DFT results

thermal ALD of NiSi films on a (111)-oriented, Ni/Si-terminated NiSi substrate by successive exposures to Ni(1,4-diisopropyl-1,4-diazabutadiene)2 and SiH2I2, doses: 10 Pa for 2 s then 100 Pa for 10 s, with 5 s purges, iPr-dad: 1,4-diisopropyl-1,4-diazabutadiene / a mean-field microkinetic model on rev-vdW-DF2 (worse than guessing on published processes) (remark: this model missed its lab check; growth from the precursor alone may be false; the model has no sink for the precursor's carbon, so any that stays limits growth; some by-products' volatility is assumed; no growth of NiSi, with solid Si3N4 favoured; that may be false, as this functional puts deposition too far uphill; not yet steady) / net Ni atom uptake per ALD cycle at 100 °C: 0.00 atoms/nm² / net Si atom uptake per ALD cycle at 100 °C: 0.035 atoms/nm² / net Ni atom uptake per ALD cycle at 300 °C: 0.00 atoms/nm² / net Si atom uptake per ALD cycle at 300 °C: 0.00 atoms/nm²